Calculated properties

Li₈SnSi in P4/m, No. 83 by r2SCAN => formation energy per atom -0.30 eV per atom